Computed values

scalar-relativistic r2SCAN predicts that an isolated pair of neutral Zn and Y atoms (lowest electronic state found) has a highest occupied molecular orbital (HOMO) energy at r = 2 Å of -3.60 eV, a highest occupied molecular orbital (HOMO) energy at r = 2.2 Å of -3.65 eV, a highest occupied molecular orbital (HOMO) energy at r = 2.4 Å of -3.52 eV, a highest occupied molecular orbital (HOMO) energy at r = 2.6 Å of -3.34 eV and a highest occupied molecular orbital (HOMO) energy at r = 2.8 Å of -3.61 eV.